compound & case & theory & EA [eV] & expt. \\
\hline
GaP(110) surface & 3.9 Å film & DFT-PBE & 3.7 & electron affinity 3.45 eV (single crystal, (110) face, cleaved surface, approximate preliminary value, photoemission) \\